First-principles data

| formula | case | theory | remark | result |
|---|---|---|---|---|
| clean C54-TiSi2(001) | S atom (bonded to H and C, and to Ti of the surface) of intact adsorbed BuSH, coverage = 0.64/nm2 | r²SCAN ΔSCF on r²SCAN+rVV10 geometries | not checked against measurements; the thin slab distorts; the surface is metastable, as it has a lower form | core-level S 2p3/2 binding-energy shift (relative to S bonded to H and C in gaseous BuSH, after adding the adsorbate-free surface's work function) -1.31 eV; initial-state part of the S 2p3/2 shift (relative to S bonded to H and C in gaseous BuSH, after adding the adsorbate-free surface's work function) 1.46 eV; final-state (screening) part of the S 2p3/2 shift (relative to S bonded to H and C in gaseous BuSH, after adding the adsorbate-free surface's work function) -2.77 eV |
| bare Ru(0001) | S atom (in C6H5S; bonded to C, and to 2 Ru of the surface) of reacted PhSH (split into C6H5S (on Ru) and H (on Ru)), coverage 0.99 per nm² | PBEsol ΔSCF on r²SCAN+rVV10 geometries | not checked against measurements; other products may be lower | core-level S 2p3/2 binding-energy shift (relative to S bonded to H and C in gaseous PhSH, after adding the adsorbate-free surface's work function) -1.74 eV |
| Ir(111), with a quarter layer of O in fcc hollows (2×2) | S atom (bonded to H and C, and to Ir of the surface) of intact adsorbed EtSH, coverage 0.98 per nm² | PBEsol ΔSCF on r²SCAN+rVV10 geometries | not checked against measurements | core-level S 2p3/2 binding-energy shift (relative to S bonded to H and C in gaseous EtSH, after adding the adsorbate-free surface's work function) -0.01 eV |
| adsorbate-free Mo(110) | S atom (bonded to 2 H, and to 2 Mo of the surface) of intact adsorbed H2S, coverage = 0.89/nm2 | RPBE ΔSCF on r²SCAN+rVV10 geometries | not checked against measurements; at best metastable, as a reacted form is lower | shift in S 2p3/2 core ionisation energy (binding energy plus adsorbate-free surface work function) relative to sulfur attached to 2 H in H2S gas -1.58 eV |
| OH-terminated amorphous SiO2 (4.1 OH nm⁻²) | S atom (in a molecule with no bond to the surface; bonded to H and C; accepting 2 H bonds from O) of intact adsorbed BuSH, coverage = 0.69/nm2 | r²SCAN ΔSCF on r²SCAN+rVV10 geometries | not checked against measurements; one small patch, and a learned potential made the glass; the surface is metastable, as it has a lower form | core-level S 2p3/2 binding-energy shift (relative to S bonded to H and C in gaseous BuSH) 0.52 eV; initial-state part of the S 2p3/2 shift (relative to S bonded to H and C in gaseous BuSH) 1.35 eV; final-state (screening) part of the S 2p3/2 shift (relative to S bonded to H and C in gaseous BuSH) -0.83 eV |
| hydroxylated α-Al2O3(0001) slab carrying 15.3 bridging OH groups per square nanometer of surface | S atom (in CH3O3S; bonded to 3 O and C; accepting 2 H bonds from O) of the adsorbed product of the step OH* + MeSO3H → O3SMe* + H2O, coverage = 0.73/nm2 | HSE06 ΔSCF on r²SCAN+rVV10 geometries | not checked against measurements; the product may have lower forms | ΔEB(S 2p3/2) relative to gas-phase MeSO3H (S bound to 3 O and C) -2.16 eV |
| bare Si0.5Ge0.5(100), with buckled dimers (p(2×2)) | S atom (in SH; bonded to H, and to Si of the surface) of reacted H2S (split into SH (on Si) and H (on Ge)), coverage 0.82 per nm² | HSE06 ΔSCF on r²SCAN+rVV10 geometries | not checked against measurements; one random arrangement of the alloy; other products may be lower | ΔEB(S 2p3/2) relative to S bound to 2 H in H2S(g) -3.05 eV |
| bare Cu(111) | S atom (in F3S, which has no bond to the surface; bonded to 3 F) of reacted SF6 (split into F3S (with no bond to the surface) and 3 × F (on Cu)), coverage 1.14 per nm² | PBEsol ΔSCF on r²SCAN+rVV10 geometries | not checked against measurements; other products may be lower; a charge-transfer final state, so the main line may lie higher | shift in S 2p3/2 core ionisation energy (binding energy plus adsorbate-free surface work function) relative to sulfur attached to 6 F in SF6 gas -6.25 eV |